DFT results

| crystal | case | theory | remark | result |
|---|---|---|---|---|
| a-InZnO (In:Zn = 1:3) | Zn atom (bonded to 3 O; to 4 O without the defect; 1.63 Å from the defect) at an O vacancy (charge 0; the missing O was bonded to 2 In and 2 Zn; nearest metals Zn at 1.6 Å, Zn at 1.8 Å, In at 1.9 Å, In at 2.8 Å and Zn at 2.9 Å) | HSE06 on r2SCAN geometries | such values missed their lab check; a learned potential made the glass | ⁶⁷Zn quadrupole coupling constant (C_Q) -12.9 MHz |
| low-density amorphous structure of InGaZnO4 at 5.53 grams per cubic centimetre | O atom (bonded to 2 In and 2 Zn at 1.96 to 2.15 Å), defect-free, melt-quenched sample 6 | HSE06 on r2SCAN geometries | such values missed their lab check; a learned potential made the glass; the sign means little, as η is near 1 | nuclear quadrupole coupling constant C_Q of ¹⁷O -2.79 MHz |
| gas-phase reaction RhCp(CO)(NMe3) → RhCp(NMe3) + CO | - | a collision-limit estimate on ωB97M-V//PBE0-D3(BJ) | not checked against measurements; unsure, as CCSD(T) disagrees | log10(k∞,max/s⁻¹) at 200 °C -2.5; log10(k∞,max/s⁻¹) at 300 °C 1.3; log10(k∞,max/s⁻¹) at 400 °C 4.0 |
| gas-phase dissociative ionization e⁻ + InMe2(CH2SiMe3) → InMe(CH2SiMe3)⁺ + CH3 + 2 e⁻ | - | PBE0-D3(BJ)//ωB97X-D3(BJ) | not checked against measurements | 0 K thermochemical limit for the reaction 8.18 eV |
| SiBr3Cl on the Si-terminated C49-TiSi2(021) surface (a < c < b) | - | detailed balance with unit sticking on rev-vdW-DF2 | this method missed its lab check on binding energies | log10 of the rate constant for desorption in s⁻¹ at 200 °C 13.0; log10 of the rate constant for desorption in s⁻¹ at 300 °C 13.6; log10 of the rate constant for desorption in s⁻¹ at 400 °C 14.0 |
| amorphous phase of In-Ga-Zn-O with 4:1:1 cation stoichiometry | In atom (bonded to 6 O; 3.23 Å from the defect) at an O vacancy holding one H (charge -1; as H on metal; the missing O was bonded to 4 In; nearest metals Ga at 1.7 Å, In at 1.7 Å, In at 1.8 Å, In at 3.2 Å and Zn at 3.6 Å) | r2SCAN | not checked against measurements; a learned potential made the glass; it may ionize in a larger cell; metals trap two of the electrons, and in HSE06 such forms are almost never as stable as charge +1; without the cell's charged background, about 0.2 eV higher per unit of positive charge; with the core hole its sign may differ | In 1s binding energy shift in the initial-state approximation, relative to the In mean in the pristine film -0.01 eV; In 1s binding energy shift without final-state effects, relative to the same atom in the absence of the defect 0.03 eV |
| gas-phase dissociative ionization e⁻ + SnCl4(NCMe) → SnCl3(NCMe)⁺ + Cl + 2 e⁻ | NCMe: acetonitrile | B2GP-PLYP-D3(BJ)//ωB97X-D3(BJ) | not checked against measurements | 0 K thermochemical limit for the reaction 10.10 eV |
| CF4 adsorbed on unsupported graphene | not dissociated, surface concentration 0.77E14 cm-2 | r2SCAN+rVV10 | not checked against measurements | adsorption energy (negative if bound) -0.22 eV |
| bilayer of α-In2Se3 (fourfold side down) on α-In2Se3 (fourfold side up) in AcBbA AbBcA stacking | stacking written from the bottom layer up, anion sites capitalized | r2SCAN+rVV10 | not checked against measurements; a layer's own planes slip at some shifts, so it may keep its form only by symmetry | total energy with respect to the AcBbA BcCaB configuration 90.70 meV per unit cell; perpendicular distance between facing atomic planes of neighbouring layers 3.911 angstrom |
| Al(CH3)3* + MoO2Cl2* → Al(CH3)3Cl* + MoO2Cl* on Mo(110) | - | optB88-vdW//rev-vdW-DF2 | this method puts whole depositions too far uphill; a pose with a barely broken bond is lower | reaction energy with each species adsorbed separately 0.63 eV |
| amorphous SiO2 with 4.1 OH per nm² | C atom (in C3H9HfNO; bonded to 2 H, N and C) of the adsorbed product of the step (O)2Hf(NEtMe)2* + H2O → (O)2Hf(NEtMe)(OH)* + HNEtMe (earlier: Hf(NEtMe)4 binds at O-H and loses NEtMe as HNEtMe, then the grafted group loses NEtMe as HNEtMe to another O-H), coverage 0.69 per nm² | PBEsol ΔSCF on r2SCAN+rVV10 geometries | not checked against measurements; one small patch, and a learned potential made the glass; the surface is metastable, as it has a lower form; the product may have lower forms | C 1s chemical shift referenced to the carbon atom bonded to 2 H, N and C in the free tetrakis(ethylmethylamido)hafnium molecule 0.03 eV |
| SiO2-on-silicon system with (001) substrate orientation | Si dangling bond (backed by three O) with added NH2 (charge 0; 2.7 Å into the amorphous SiO2 from the interface; nearest its centre are N at 0.3 Å, H at 1.1 Å and H at 1.1 Å) in a stack | PBEsol on HSE06 geometries | atoms' shifts narrowly missed their lab check; one small model of the interface | initial-state Si 2p XPS shift produced by the defect at a single atomic site 1.5 Å from its center 0.25 eV; initial-state ΔBE(O 1s) due to the defect (avg. of 2 atoms, 2.5 Å from defect center) 0.07 eV; initial-state O 1s XPS shift produced by the defect at a single atomic site 2.6 Å from its center -0.12 eV; initial-state O 1s core-electron binding energy shift (ΔCEBE) induced by the defect on one atom lying 3.2 Å from its centre, the lower in value of 2 classes at that radius -0.29 eV; initial-state contribution to the defect-induced O 1s binding-energy shift ΔEB of an individual atom 3.2 Å from the defect center (algebraically higher of 2 distinct shifts at that distance) 0.08 eV; initial-state O 1s XPS shift produced by the defect at a single atomic site 3.3 Å from its center 0.12 eV |